DFT results

compound & space group & system & theory & remark & result \\
\hline
PdPtFe₂ & Pmm2 & - & PET-OMat-S (machine-learned potential) & - & lowest optical phonon frequency at Γ (imaginary shown as negative) 63.25 cm^-1 \\
InScGaN₃ & P3m1 & - & DFT-PBE & - & directional harmonic mean hole mass ⟨1/mh*⟩⁻¹ 0.655 m_0; Hill-averaged shear modulus GH 91.61 GPa; Young's modulus (Voigt–Reuss–Hill average) 235.8 GPa; c11 342.1 GPa; c12 129.5 GPa \\
WTaTe₄ & P-6m2 & - & rev-vdW-DF2 & - & unit-cell parameter a 3.604 Å; lattice parameter c 13.96 Å; crystallographic density Dx 9.251 g/cm3; mean nearest-neighbour distance 2.770 Å \\
SbI₃ & - & sheet & hybrid DFT (HSE06) & - & CBM depth below vacuum 3.94 eV \\
MoAl₂ & Fm-3m & - & DFT-PBEsol & doubtful & magnetic moment per atom 0.22 μ_B/atom \\
Mo3S4Se2 & - & sheet & DFT-PBE & doubtful & IP 5.94 eV \\
GeSn5N8 & Pm & - & SCAN & doubtful & directional harmonic mean hole mass ⟨1/mh*⟩⁻¹ 2.098 m_0 \\
Li₃KGeO₄ & P-1 & (001) plane strained biaxially by -1% & DFT-PBEsol & - & calculated energy band gap 3.65 eV \\